With optB86b-vdW, we obtain for Ta$_2$MoSeS$_5$ (Cm, monoclinic) a magnetic moment of 0.00 μB per atom.
With optB86b-vdW, we obtain for rhombohedral bismuth telluride (R-3m, rhombohedral) a magnetic moment of 0.00 μB per atom.
With r2SCAN, we obtain for PrCoGe$_3$ (I4mm, tetragonal) (remark: 4f moments left out) a magnetic moment of 0.00 μB per atom.
With r2SCAN+rVV10, we obtain for Cu$_2$MgSiSeS$_3$ (Pmn2$_1$, orthorhombic) a magnetic moment of 0.00 μB per atom.